DFT results

GaAl<sub>5</sub> in P-6m2, In at the Ga position (InGa), 1 in 4 / HSE06 / density of electronic states g(E) within roughly 0.4 eV on either side of the Fermi level: 0.334 states/eV per atom
La<sub>2</sub>MnAu<sub>3</sub>Ge<sub>4</sub> in P-4m2, neutral Ge on the Au site (GeAu) (4-fold site), 30-atom cell, from the pure elements / r2SCAN / E<sub>form</sub>: 1.6 eV
Y4SnTe4 in C2/m / PET-MAD-S 1.6 (machine-learned potential) / formation enthalpy: -1.5 eV atom⁻¹
Cs<sub>2</sub>CuAuCl<sub>6</sub> in I4/mmm, (1 0 0) surface plane, 10.7 Å film / r²SCAN+SOC / γ<sub>surf</sub>: 0.2 J m-2